Computed values

* orthorhombic antipolar HfO₂ (space group No. 61, Pbca) containing lanthanum on 6.25% and phosphorus on 6.25% of its cation sites, stress-free, one quasi-random Hf28La2P2O64 cell: r²SCAN+rVV10 effective coordination of La atoms 6.7, average bond length of La 2.399 Å, effective coordination of Hf atoms 6.5, average bond length of Hf 2.125 Å, effective coordination of P atoms 4.0, average bond length of P 1.553 Å
* La-substituted Pbca HfO₂ (6.25% of cation sites) carrying both compensating (1.56%) and uncompensated (1.56%) vacancies on the O sublattice, stress-free, one quasi-random Hf30La2O62 cell: r²SCAN+rVV10 effective coordination of La atoms 6.1, average bond length of La 2.410 Å, effective coordination of Hf atoms 6.7, average bond length of Hf 2.132 Å, effective coordination of O atoms 3.4, average bond length of O 2.135 Å
* tetragonal (P42/nmc) ZrO2 with La on 12.5% of the cation sites and Mo on 6.25% of the cation sites, stress-free, one quasi-random Zr26La4Mo2O64 cell: r²SCAN+rVV10 (remark: the tetragonal cell is distorted, and is tetragonal only on average) effective coordination of La atoms 7.7, average bond length of La 2.422 Å, effective coordination of Zr atoms 6.5, average bond length of Zr 2.152 Å, effective coordination of Mo atoms 4.4, average bond length of Mo 1.826 Å